[HSE06 ΔSCF] SiO2 on (111) silicon, O atom (bonded to 2 Si at 1.60 to 1.67 Å with an angle of 151°; 4.0 Å from the defect's centre; 0.9 Å into the amorphous SiO2 from the interface) at interstitial H (charge -1; 3.0 Å into the Si from the interface) in a stack (remark: atoms' shifts narrowly missed their lab check; one small model of the interface): O 1s core-level shift relative to the same atom in the defect-free structure = -0.56 eV
[DD-PBE0] chlorine substituting for oxygen in amorphous InGaZnO4 with a low density of 5.24 g/cm³, O site, d(Ga–O) = 1.84, 1.84 Å and d(Zn–O) = 2.04 Å in the defect-free cell (remark: a learned potential made the glass; not checked against measurements; one site in one model): O-vacancy filling reaction energy vs. ½Cl2 (q_empty = 0, q_filled = +1, E_F at CBM, favorable below zero) = -1.02 eV, O-vacancy filling reaction energy vs. ½Cl2 (q_empty = +2, q_filled = +1, E_F at CBM, favorable below zero) = -2.93 eV
[r2SCAN+rVV10] Pca2_1 HfO2 (101) slab in vacuum (6 cation layers), polar along c, each face carrying 3 H2O per 36 Å² cell, with 1 H⁺ fewer on the positive face and 1 more on the negative face (remark: not checked against measurements): average bond length d_avg of O coordinated to 2 metal atoms at the surface with positive polarization charge = 2.00 angstrom, average Bader charge of 2-fold coordinated O on the positive polar surface = -1.28 e, average bond length d_avg of O coordinated to 3 metal atoms at the surface with positive polarization charge = 2.10 angstrom, average Bader charge of 3-fold coordinated O on the positive polar surface = -1.32 e, average M–OH bond length for OH attached to 1 metal center at the P+ surface = 2.08 angstrom, avg. Bader partial charge of OH (bound to 1 cation, positive polar surface) = -0.70 e
[PBEsol on r2SCAN geometries] WSi2 (I4/mmm, tetragonal), Ta diffusing by the vacancy mechanism, substitutional on the W site, paired with a W vacancy, chemical potentials limited by the elemental phases or spontaneous vacancy formation, competing compounds neglected (remark: the same calculation in r2SCAN missed its lab check; may not be converged with the cell's size; a structure wasn't relaxed in its final electronic state; an upper bound; diffusion in real samples may be far faster): Q with thermal equilibrium vacancies (W-rich limit) = 10.09 eV, Q with thermal equilibrium vacancies (Si-rich limit) = 8.75 eV
[HSE06-D3//r2SCAN+rVV10] HI on a Si(100)-(2×1) slab whose dimer atoms each carry one Cl, intact molecule, surface coverage 0.85 nm^-2 (remark: not checked against measurements): adsorption energy E_ads (negative = exothermic) = -0.22 eV
[r2SCAN] polar orthorhombic (Pca21) HfO2 with La on 6.25% of the cation sites and compensating vacancies on 1.56% of the O sites, (111) film at -3% biaxial strain, one quasi-random Hf30La2O63 cell, single domain, axis 1 the long one and 3 along the polarization as counted from fluorite (remark: not checked against measurements): effective piezoelectric coefficient d33,f of a clamped film along the film normal = -7.45 pm/V
[PBEsol on HSE06 geometries] 4H-SiC, B–H defect pair (B_C–H_i), 4H polytype, charge -1, spin 1/2, on the quasi-cubic site of C, about Cs symmetry, nucleus: Si with 1 H at 1.70 Å, 3 C at 1.87 to 1.89 Å and 1 B at 1.99 Å, 1.7 Å from the atom with the most spin (remark: this charge is never the stable one): ∫(ρ↑ − ρ↓) dV over the atom's Voronoi cell = 0.041 electrons
[transition-state theory on HSE06-D3(BJ)//r2SCAN+rVV10] β-Si3N4(0001) with 6.0 OH and 6.0 NH per nm², carrying the product of O-H* + MoO2Br2 → O-MoO2Br* + HBr, H2 adsorbed, surface cell area 1.50 nm² (remark: not checked against measurements; the reference surface relaxed to a lower form; the slab has a lower form): log10 of the molecular desorption rate constant in s⁻¹ at 350 °C = 13.1, log10 of the molecular desorption rate constant in s⁻¹ at 450 °C = 13.0
[PBEsol] one Cu adatom on Cu(100) with substitutional Ru at x = 0.25 in the first atomic layer (remark: the same calculation in r2SCAN+rVV10 missed its lab check on metal adatoms; the added element's arrangement is assumed): adatom adsorption energy E_ads (gas-phase atom as zero, negative if bound) = -3.644 eV
[DD-PBE0 on HSE06 geometries] anatase (TiO2), oxygen–titanium divacancy (Va_O–Va_Ti), charge -1, spin 1/2, about Cs symmetry, nucleus: Ti with 6 O at 1.80 to 2.18 Å, 1.98 Å from the atom with the most spin, mean of 2 alike (remark: this charge is never the stable one): A_iso(⁴⁷Ti) = 4.06 MHz, axial component of the ⁴⁷Ti hyperfine tensor, (A∥ − a_iso)/2 = -0.16 MHz, ⁴⁷Ti quadrupolar coupling constant = -15.4 MHz, ∫(ρ↑ − ρ↓) dV over the atom's Voronoi cell = -0.027 electrons
[B2GP-PLYP-D3(BJ)//ωB97X-D3(BJ)] the gas-phase dissociative ionization e⁻ + GeHEt → GeEt + H⁺ + 2 e⁻ (remark: not checked against measurements): E_th (thermochemical, 0 K) = 16.41 eV
[DD-r2SCAN] wurtzite GaN, vacant Ga site (Va_Ga), most favourable atomic arrangement for each defect charge (remark: not checked against measurements): min eig(P_ij), elastic dipole tensor, q = -1, E_F − E_VBM = 0 (positive for expansion) = 2.5 eV, intermediate principal value of the elastic dipole tensor (positive = expansive) for charge state -1, Fermi level at the VBM = 2.6 eV, maximum eigenvalue of the elastic dipole tensor P_ij for q = -1 and E_F = E_VBM (positive = expansive) = 7.2 eV
[r2SCAN+rVV10] hydroxylated α-cristobalite SiO2(101) with 4.9 single silanols per nm², etch step F2(g) → F (near the surface, with no covalent bond to it) + F (on the site's own Si), with none of the surface's bonds parted, where F isn't free, but shares its unpaired electron with O, 2.1 Å away (the first reaction of F2 near the Si-O back bond of (*O)3SiF), 1.63 nm² supercell: F-F distance at the transition state, a bond that the reaction breaks = 1.73 angstrom, lower bound for the TS imaginary mode (magnitude) = 403 cm^-1
[RPBE//rev-vdW-DF2] the reaction AlBr* → Al* + Br* on Al-terminated γ-TiAl(110): activation energy (E_a) relative to the adsorbed reactant state = 0.98 eV, saddle-point energy with respect to the gaseous reactant = -1.07 eV
[optB88-vdW//rev-vdW-DF2] the reaction SiHBr* → SiBr* + H* on Si-terminated C54-TiSi2(111) (remark: not checked against measurements): reaction energy for separately adsorbed reactants and products = 0.13 eV
[r2SCAN+rVV10] polar orthorhombic (Pca21) ZrO2 with Al on 6.25% of the cation sites and compensating vacancies on 1.56% of the O sites, clamped to the polar phase's (001) plane at +2% biaxial strain, in its own lowest orientation, one quasi-random Zr30Al2O63 cell: average Bader charge per Al atom = 2.59 e, average Bader charge per Zr atom = 2.69 e, average Bader charge per O atom = -1.36 e
[rev-vdW-DF2] bare Au(111) substrate, ordered monolayer of the phosphonic acid C12H27O3P (R-PO(OH)2 → RPO3H* + ½ H2, R = dodecyl), areal density 3.43 nm⁻², 1-molecule supercell (remark: this kind of calculation missed its lab check; such changes were mostly too negative; without the herringbone reconstruction): change in work function after coating (Δφ) = -0.81 eV
[harmonic transition-state theory on r2SCAN+rVV10//rev-vdW-DF2] cyclo[C(CHCH)CHCHCHCHCH]* + O* → cyclo[C(CHCH)CCHCHCHCH]* + OH* on Ru(10-15) (remark: the same calculation in rev-vdW-DF2 missed its lab check on barriers): log10 of the forward rate constant in site⁻¹ s⁻¹ at 200 °C and unit coverages = -3.0, log10 of the forward rate constant in site⁻¹ s⁻¹ at 300 °C and unit coverages = -0.1, log10 of the forward rate constant in site⁻¹ s⁻¹ at 400 °C and unit coverages = 1.9, log10 of the reverse rate coefficient in s⁻¹ per surface site at 300 °C, for unit coverages of the reacting species = 0.8
[LAK on r2SCAN geometries] amorphous In-Zn mixed oxide with a molar In-to-Zn ratio of 1:3, O atom (bonded to 1 In and 4 Zn; 3.57 Å from the defect) at an O vacancy (charge 0; the missing O was bonded to 2 In and 2 Zn; nearest metals Zn at 1.6 Å, Zn at 1.8 Å, In at 1.9 Å, In at 2.8 Å and Zn at 2.9 Å) (remark: such values missed their lab check; a learned potential made the glass): ¹⁷O C_Q = -1.23 MHz
[a mean-field microkinetic model on r2SCAN+rVV10//rev-vdW-DF2 (worse than guessing on published processes)] thermal ALD Ir on Ir(111) (precursor Ir(EtCp)(CO)2, reactant gas HCHO), doses: 10 Pa for 2 s then 100 Pa for 10 s, with 5 s purges (remark: this model missed its lab check; the precursor already loosens a ligand as it lands; the model has no sink for the precursor's carbon, so any that stays limits growth; no growth of Ir, with solid C favoured; that may be false, as this functional puts deposition too far uphill; a gap in growth may be false, as a full layer can jam in the model): net Ir atom uptake per ALD cycle at 200 °C = 0.00 atoms/nm²
[PBE0-D3(BJ)] gaseous Hf(GeH3)Cl3: total dipole moment = 0.73 D, E(HOMO) = -7.76 eV, theoretical energy difference between the LUMO and the HOMO = 5.36 eV, ZPVE = 68.2 kJ/mol, molar entropy under standard conditions of pressure, 298 K = 421 J/(mol K), harmonic vibrational frequency of the most intense IR band = 773 cm^-1
[PBE0-D3(BJ) on r2SCAN+rVV10 geometries] amorphous SrTiO3, reaction Ti-O + H2O → Ti-OH + H-O of one molecule with one Ti-O bond, at one 1.87 Å bond picked as typical, with the attacked Ti bonded to 4 O, and the leaving O to 2 Ti and 2 Sr at angles of 89°, 91° and 136° to the bond (remark: barely checked against measurements; a learned potential made the glass; other bonds change too; probably about 0.2 eV too low, to judge by coupled cluster on molecules; the search is unsure in glasses with a metal; includes the molecule's move from another atom, where it may react more easily; leaves out any barrier to the bond's final parting; a higher saddle may lie on the way): E_TS − E(lowest state of the molecule beside the bond) = 0.46 eV
[ωB97X-D3(BJ)] gaseous AsOCl2⁻, singlet, anion of: dichlorooxoarsenic: charge on the As atom from Hirshfeld population analysis (HPA) = 0.22 e, charge on the O atom from Hirshfeld population analysis (HPA) = -0.50 e, Hirshfeld charge on each Cl atom = -0.36 e
[r2SCAN] MoSi2 (I4/mmm, tetragonal), unsupported 0.78-nm-thick nanosheet with (001) faces, made, conduction along [010] at 300 K, slab of 6 atomic layers cleaved to leave Si 1.29 Å above the underlying Mo plane on each face, ordered array of 9.7 N adatoms per nm² on the upper face (remark: not checked against measurements): Sharvin conductance per unit width = 5.03 G₀/nm, Sharvin conductance per unit cross section G_Sh/A = 0.499 ×10¹⁵ S/m², ballistic conductance per unit area normalised by its bulk value = 4.61, electrical conductivity normalized to the bulk value for the same constant relaxation time = 2.61
[ωB97M-V/SMD//B3LYP-D4 with 12 explicit outer waters] [Ni(OH)4(H2O)2]2- (solvent: water), octahedral coordination, spin triplet: net IAO charge on the outer-sphere waters = -0.89 e
[PBE0-D3(BJ)//ωB97X-D3(BJ)] the gas-phase silylation WH2Cp2 + SiH4 → WH(SiH3)Cp2 + H2 (remark: not checked against measurements): reaction enthalpy ΔH_r (298 K) = -26.2 kJ/mol
[r2SCAN] Pca21-phase Hf0.5Zr0.5O2 doped with 6.25% Al and 3.12% Ce (cation-site basis) and containing 1.56% compensating O vacancies (O-site basis), zero pressure, one Zr15Hf14Al2CeO63 SQS (remark: not checked against measurements): unit-cell parameter a = 5.266 angstrom, lattice parameter b = 5.044 angstrom, unit-cell edge c = 5.065 angstrom
[PBEsol] ZrAl3-type MgPd3, crystal structure from r2SCAN: areal ballistic conductance for transport normal to the (001) plane = 0.395 ×10¹⁵ S/m², areal ballistic conductance for transport normal to the (100) plane = 0.657 ×10¹⁵ S/m², areal ballistic conductance for transport normal to the (110) plane = 0.661 ×10¹⁵ S/m², areal ballistic conductance for transport normal to the (101) plane = 0.649 ×10¹⁵ S/m², areal ballistic conductance for transport normal to the (111) plane = 0.657 ×10¹⁵ S/m²
[r2SCAN] N on O's site in amorphous In-Zn oxide (In:Zn = 5:1), at an O site originally bonded to Zn at 2.04 Å, In at 2.27 Å, In at 2.32 Å, In at 2.43 Å, In at 2.53 Å (remark: a learned potential made the glass; not checked against measurements, and a related check on crystals missed; a single hole may be bound too weakly; one site in one model): transition level ε(+/0) measured down from the CBM = 0.18 eV, transition level ε(0/-) measured down from the CBM = 0.16 eV, transition level ε(+/0) measured from the VBM = 0.69 eV, transition level ε(0/-) measured from the VBM = 0.71 eV
[PBEsol] Ti3Pt5 (Ibam, orthorhombic), after r2SCAN structural relaxation, unit cell with a < c < b: ρ₀λ product along a (constant mean free path approximation) = 16.9 ×10⁻¹⁶ Ω m², resistivity–mean free path product for transport along b, constant-λ approximation = 29.3 ×10⁻¹⁶ Ω m², resistivity–mean free path product for transport along c, constant-λ approximation = 20.1 ×10⁻¹⁶ Ω m², ρλ product (constant mean free path, from the direction-averaged conductivity) = 21.0 ×10⁻¹⁶ Ω m²
[ωB97M-V/SMD//B3LYP-D4] Si-N bond breaking in silicon nitride (modeled by the cluster Si(NHSiH3)3-NH2) by an aqueous HF/HOAc etchant, 3 additional explicit water molecules, 1 M preassociated etchant, associative pathway (remark: this method missed its lab check): free energy of the pre-reaction complex with respect to the isolated reactants at 25 °C = -13.0 kJ/mol, Gibbs free energy of the first transition state (Si-F bond formation) relative to the separated reactants at 25 °C = 7.2 kJ/mol, free energy of the adduct intermediate relative to the isolated reactants at 25 °C = -46.6 kJ/mol, G(TS2) − G(separated reactants) for the Si–N bond-breaking step at 25 °C = -22.8 kJ/mol, Gibbs free energy change from the separated reactants to the product complex at 25 °C = -70.2 kJ/mol
[B3LYP-D4/C-PCM] second transition state in the aqueous cleavage of the Si-Cl bond of Si(OH)3-Cl by HF2⁻, 3 further explicit waters, etchant at 1 mol/L, associative path; at this point: Si-Cl breaks: Si–Cl_LG distance (LG: leaving group) = 2.598 angstrom, abs(ν_imag) = 95 cm^-1